Calculated properties

H/Si(111) at a coverage of one H on every top-layer Si atom, etch step (*Si)3SiH + I(g) → (*Si)3Si• + HI(g) (I• taking H), 1.15 nm² supercell; r2SCAN+rVV10 (remark: its k-points omit Γ, so the gap may be too wide); highest occupied level of the slab (before the step, relative to vacuum) -5.05 eV; lowest unoccupied level of the slab (before the step, relative to vacuum) -3.62 eV; highest occupied level of the slab (after the step, with any gaseous product gone, relative to vacuum) -5.06 eV; lowest unoccupied level of the slab (after the step, with any gaseous product gone, relative to vacuum) -3.94 eV
bare β-Si3N4(0001), etch step *Si + *NH2 + HCl(g) → *Si-Cl + NH3(g) (HCl turning NH2 into NH3; once the site has reacted with 2 HCl), 1.50 nm² cell; r2SCAN+rVV10 (remark: the surface is metastable, as it has a lower form); highest occupied level of the slab (before the step, relative to vacuum) -6.05 eV; lowest unoccupied level of the slab (before the step, relative to vacuum) -3.46 eV; change in the cell's outward dipole (at the transition state, from the surface before the step) 0.25 e Å; Hirshfeld charge of the reacting N atom (at the transition state) -0.28 e
α-cristobalite SiO2(101) slab with 4.9 surface NH2 sites per nm², reaction N-H* + AlMe3 → N-AlMe2* + CH4 (first ligand exchange), 1.63 nm² surface cell; r2SCAN+rVV10 (remark: the surface is metastable, as it has a lower form); highest occupied level of the slab (before the step, relative to vacuum) -5.93 eV; lowest unoccupied level of the slab (before the step, relative to vacuum) -0.50 eV; change in the cell's outward dipole (at the transition state, from the surface before the step) -0.34 e Å